We ran DFT (r2SCAN) on LuBiO₃ (R3̄) (P = 8 GPa) and found that its lowest q = 0 optical phonon frequency ν_opt (minus sign if imaginary) is 117.4 cm⁻¹, its ⟨ε∞⟩ is 5.318, its zero-frequency electronic refractive index (directional average) is 2.306 and its extraordinary minus ordinary refractive index is -0.017.